DFT results

Cs2Ag2ZrSe4 [C222] / GGA-PBEsol (remark: doubtful) / average electron effective mass: 0.33 m0
Br1 Cl5 Cs2 Pb1 [I4mm] / mBEEF / average electron effective mass: 0.60 m0
N2 O1 Ta1 Y1 [P4mm], pressure: 10 GPa / r²SCAN / average electron effective mass: 0.23 m0
Cd1 Mg4 S6 Zn1 [P2/m], pressure: 2 GPa / r²SCAN+D4 / average electron effective mass: 0.33 m0
Hf1 O4 Ti1 [Pm] / HSE (remark: doubtful) / average electron effective mass: 2.29 m0
Mg3 Pb3 Se2 Te4 [Cm] / GGA-PBEsol / average electron effective mass: 0.64 m0
Mg2 O7 V2 [C2/m] / AK13 (remark: doubtful) / average electron effective mass: 2.59 m0
Pb1 Se3 Te1 Zn3 [Imm2] / GGA-PBEsol / average electron effective mass: 0.32 m0
Au2 Ba1 Hf1 S4 [I222] / MS0 / average electron effective mass: 0.56 m0
Al1 Bi1 Hf1 Pt2 Zr1 [I4̄], +2% uniaxial deformation along [001], cell otherwise fixed / r²SCAN / average electron effective mass: 0.69 m0
Al2 Mg2 Se5 [P3̄m1], pressure: 3 GPa / GLLB-SC (remark: doubtful: the result may have an error that comes from the set-up or the analysis) / average electron effective mass: 0.39 m0
C₁₃H₁₀N₄S₅ [C2] / rVV10 (remark: doubtful) / average electron effective mass: 2.33 m0
C1 In2 S1 [P4̄m2] / GGA-PBEsol (remark: doubtful) / average electron effective mass: 0.05 m0
Cr1 Fr1 S2 [R3̄m] / MS2 / average electron effective mass: 0.46 m0
H4 I1 In1 Na2 O4 [P4/nmm] / DFT-LDA / average electron effective mass: 0.37 m0
C₂₀H₁₆ [P1̄] / r²SCAN+D3(BJ) (remark: doubtful: the cell isn't fully relaxed) / average electron effective mass: 4.07 m0
Ga5AlP2Sb4 [C2], -0.8% biaxial strain in the (001) plane / r²SCAN / average electron effective mass: 0.09 m0
Cd1 Ga4 S7 [C2/c] / r²SCAN / average electron effective mass: 0.20 m0
Li10 O9 Zn4 [P4₂/nmc], +1% (001) biaxial strain / r²SCAN / average electron effective mass: 0.52 m0
Au1 K1 O8 Se2 [P1̄], in the KAuS₂O₈ lattice / HLE16 (remark: doubtful) / average electron effective mass: 4.36 m0
Cd1 Mg1 O4 Zn2 [R3m] / mBJ / average electron effective mass: 0.41 m0
Bi1 Nb1 O4 [Cmc2₁] / r²SCAN / average electron effective mass: 0.90 m0
Ge2 S1 Se1 [Pmc2₁] / GLLB-SC (remark: doubtful) / average electron effective mass: 0.36 m0
C1 Cl3 F3 Si1 [C2/m] / rVV10 / average electron effective mass: 1.98 m0
Sb3 Sc1 Se4 Te2 [Cm], -3% strain applied along the [010] axis / r²SCAN+rVV10 / average electron effective mass: 0.32 m0
Bi1 Li1 O6 Sc2 [R3], -1.5% (0001) biaxial strain / BEEF-vdW (remark: doubtful) / average electron effective mass: 0.80 m0
Cu2 Rb2 S4 Ti1 [P4₂/mcm] / GGA-PBEsol / average electron effective mass: 0.81 m0
Ag1 I6 Na1 [P1̄], -0.75% (001) biaxial strain / r²SCAN / average electron effective mass: 1.11 m0
cubic double perovskite Sr₂AlNbO₆, +1.5% (001) biaxial strain / LMBJ (remark: doubtful) / average electron effective mass: 1.28 m0
In4 O8 Si1 [C2/m], pressure: 8 GPa / GGA-PBEsol / average electron effective mass: 0.22 m0
Ba1 Se2 Te1 [P4̄2₁m] / r²SCAN+D4 / average electron effective mass: 0.64 m0